Computed values

Q: What does r²SCAN+rVV10 give for C12H10N2O7S2Zn2 [P-1, triclinic]?
A: The elastic constant C44 is 17.8 GPa, the elastic constant C55 is 10.5 GPa, the elastic constant C66 is 12.4 GPa, the elastic constant C14 is 2.7 GPa, the elastic constant C15 is -2.5 GPa and the elastic constant C16 is -2.6 GPa.

Q: What does DFT-r2SCAN give for Na3 O6 Sb1 Sr2 [C2/m, monoclinic]?
A: The elastic constant C44 is 22.6 GPa, the elastic constant C55 is 33.4 GPa, the elastic constant C66 is 48.1 GPa, the elastic constant C15 is 5.4 GPa, the elastic constant C25 is -14.5 GPa and the elastic constant C35 is -10.6 GPa.